DFT results

HfZrSeS₃, isolated sheet | PBEsol | energy of mixing from HfZrSe4 and HfZrS4 as such sheets 1.807 meV/atom
Hf₂Zr₂Se₃S₅, isolated sheet | TPSS (remark: doubtful: it includes the strain energy of another functional's geometry) | energy of mixing from HfZrSe4 and HfZrS4 as such sheets 1.821 meV/atom